crystal; space group; case; functional; typical nearest-neighbour W–W separation [angstrom]; typical nearest-neighbor distance from W to Ti [angstrom]; typical nearest-neighbor distance from W to N [angstrom]; typical nearest-neighbour Ti–Ti separation [angstrom]; typical nearest-neighbor distance from Ti to N [angstrom]; typical nearest-neighbour N–N separation [angstrom]
titanium mononitride (TiN); Fm-3m, no. 225; randomly distributed substitutional W on Ti sites, 12.0 per 100 lattice sites, or 24% of the Ti sites; DFT (PBEsol); 2.71; 2.83; 2.10; 2.93; 2.08; 2.90